DFT results

According to r²SCAN, V6WRu5 [Cmmm] has a magnon band width of 498 meV, a magnon stiffness of 1950 meV Å² and a micromagnetic exchange constant of 14 pJ/m.
According to r²SCAN, BaSrFe4O8 [Cmc21] has a magnon band width of 169 meV, a highest magnon speed of 48 km/s and a minimum magnon velocity v_min of 35 km/s.
At the r²SCAN level, tetragonal AlFe4Ti5 [P4/mmm] shows a magnon band width of 623 meV.
According to r²SCAN, cubic ordered Hf0.5Zr0.5Fe [Fm-3m] has a magnon band width of 389 meV and a highest magnon speed of 75 km/s.